Simulation summary

According to r2SCAN meta-GGA, diffusion of the pair of substitutional Cl and a vacancy on Co sites in bulk CoSi2 (remark: this method missed its lab check; a path might leave an antisite behind) has a migration energy barrier of 2.72 eV. According to LAK on r2SCAN geometries, an O atom (bonded to 3 In and 1 Ga at 1.92 to 2.43 Å) in amorphous In-Ga oxide (In:Ga = 2:1) (defect-free, quenched sample 4) (remark: such values missed their lab check; a learned potential made the glass) has a NQCC C_Q for ¹⁷O of 1.95 MHz. At the r2SCAN meta-GGA level, a P-for-Si substitution neighboring a La-for-Zr substitution in ZrSiO4 (space group I4_1/amd) (charge -2, C1 symmetry, atom: the defect's P, with 3 O and 1 Si as neighbours) shows an ωE (stiffest axis, all other atoms clamped) of 743 cm^-1, an Einstein-oscillator wavenumber ν̃_E for one atom vibrating along its second-stiffest axis in an otherwise rigid lattice of 610 cm^-1 and an Einstein wavenumber along the softest principal axis (all other atoms fixed) of 579 cm^-1. According to r2SCAN+rVV10//rev-vdW-DF2, CH3OH on Ir(100) (remark: the same calculation in rev-vdW-DF2 missed its lab check on binding energies) has a Gibbs free energy change on adsorption (harmonic) at 200 °C and 10 Pa of 0.26 eV, a Gibbs free energy change on adsorption (harmonic) at 300 °C and 10 Pa of 0.50 eV and a Gibbs free energy change on adsorption (harmonic) at 400 °C and 10 Pa of 0.73 eV. At the r2SCAN+rVV10//rev-vdW-DF2 level, SiH3SiH2 adsorbed on Ni-terminated δ-Ni2Si(100) (axes b < a < c) precovered with 22.9 Ni per nm² (surface cell area 1.05 nm²) (remark: the same calculation in rev-vdW-DF2 missed its lab check on clean surfaces; may include the slab's own magnetism; a pose with a barely broken bond is lower; an adsorbed state may be short-lived; a bond is so stretched that an adsorbate may be little more than its pieces) shows a shift in adsorption energy vs. the clean surface (positive if weaker) of 0.15 eV. At the rev-vdW-DF2 level, N adatom on a freestanding 1T-phase PtS2 monolayer (remark: the same atoms are lower as another defect; not checked against measurements) shows an uncharged-defect formation energy (μ from N2 gas) of 2.47 eV. At the DD-PBE0 on HSE06 geometries level, a Sn-for-Ga substitution neighboring a Fe-for-Ga substitution in GaN (charge 0, spin 2, about Cs symmetry, nucleus: N with 2 Ga at 1.92 Å, 1 Sn at 2.00 Å and 1 Fe at 2.10 Å, 2.1 Å from the atom with the most spin) shows an isotropic ¹⁴N hfcc of 4.41 MHz, an axial part b of the ¹⁴N hyperfine interaction (A∥ = a_iso + 2b) of 0.62 MHz, a ¹⁴N nuclear quadrupole coupling constant of -1.63 MHz and a Voronoi atomic spin population ρ of 0.053 electrons. At the DD-r2SCAN level, Ag on Mg's site in MgO (space group Fm-3m) (net spin 1 μB at charge +2 and 2 μB at charge +1) (remark: such values missed their lab check) shows a 0 K emission peak width (FWHM) for capture of a CBM electron by the +2 charge state of 0.79 eV. At the r2SCAN+rVV10 level, the reaction Co(N2H4)2* + 2 Cl* → CoCl2(N2H4)2(g) at the added Co atom (originally bonded to 4 Cl) on CoCl2(10-14) with an extra CoCl2 formula unit (1.49 nm² surface cell) (remark: not checked against measurements; another spin state is close in energy) shows a desorption energy of the volatile etch product of 2.47 eV. According to rev-vdW-DF2, an ordered monolayer of the carboxylic acid C3H6O2 (R-COOH → RCOO* + ½ H2, R = ethyl) on uncoated RuAl(110) substrate (5.32 molecules/nm², 2 per cell) (remark: not checked against measurements; r2SCAN+rVV10's magnetism here may be an artefact) has an energy change per molecule on reaction of the gas with the uncoated surface (negative if energy is released) of -1.48 eV, a reaction energy per unit area relative to the uncoated surface and gas-phase molecules (negative = favorable) of -7.9 eV/nm² and a work function of the bare surface of 4.94 eV. According to DD-PBE0 on HSE06 geometries, a Ta-for-Hf substitution neighboring a Sr-for-Hf substitution in HfO2 (space group Pca2_1) (charge 0, spin 1/2, about C1 symmetry, nucleus: O with 3 Hf at 2.03 to 2.14 Å, 4.55 Å from the atom with the most spin) (remark: this charge is never the stable one; the electron may be partly the host's own) has a ¹⁷O A_iso of -2.50 MHz, an axial component of the ¹⁷O hyperfine tensor, (A∥ − A_iso)/2 of -2.95 MHz, a ¹⁷O nuclear quadrupole coupling e²Qq/h of 1.60 MHz and a Voronoi atomic spin population ρ of 0.016 electrons. At the r2SCAN + transition-state theory with a kT/h prefactor level, a (Si2Ga)≡N• dangling bond near the Si3N4/polar Al0.25Ga0.75N interfaces (1.5 Å into the amorphous Si3N4 from interface 1, the metal face, (0001), of Al0.25Ga0.75N against Si3N4, total charge 0, reaction: N-H + H′2 → N-H′ + HH′) (remark: one path at one site in one model; not checked against measurements) shows a log₁₀ of the forward reaction rate (s⁻¹) including zero-point energy at 125 °C of -4.5, a log₁₀ of the forward reaction rate (s⁻¹) including zero-point energy at 400 °C of 2.9, a log10 of the ZPE-corrected reverse rate constant in s⁻¹ at 125 °C of -4.5 and a log10 of the ZPE-corrected reverse rate constant in s⁻¹ at 400 °C of 2.9.